Compound; Case; Functional; Remark; Energy of the reaction end point, taking the isolated charge-neutral passivated site plus H2(g) as zero [eV]
threefold-coordinated Si atom with one dangling bond and three C neighbours, near the interface between SiO2 and 4H-SiC(11-20); 0.8 Å into the 4H-SiC from interface 1, total charge 0, reaction: Si-H + H′2 → Si-H′ + HH′; RPBE; "one path at one site in one model; an end point may not be fully relaxed; the path dips below its end; the products have a lower arrangement; the same calculation in HSE06 missed its lab check"; 0.48